CaCuSF in P4/nmm, N on S's site, in the growth that favours it most | r2SCAN with HSE06 band edges | formation energy with Fermi level at valence band top (charge -1): 5.02 eV
BaLaAuSeS₂ in Cmcm, Nd(La), growth conditions giving the lowest defect formation energy | r2SCAN+rVV10 with HSE06 band edges | formation energy with Fermi level at valence band top (charge +2): 0.80 eV | formation energy with Fermi level at valence band top (charge 0): 0.07 eV
ordered MoSe₀.₅S₁.₅ in P3m1, V(S), 1b site (1/3, 2/3, 0.88), under the growth conditions most favorable for the defect | r2SCAN+rVV10 with HSE06 band edges | formation energy with Fermi level at valence band top (charge 0): 1.80 eV | formation energy with Fermi level at valence band top (charge -1): 2.62 eV | formation energy with Fermi level at valence band top (charge -2): 4.18 eV
Ca4NiO6 in R-3c, interstitial O, in equilibrium with the phases into which the crystal would decompose | r2SCAN with HSE06 band edges (remark: further charges may be stable) | formation energy with Fermi level at valence band top (charge +2): 1.20 eV | formation energy with Fermi level at valence band top (charge +1): 1.21 eV | formation energy with Fermi level at valence band top (charge 0): 1.79 eV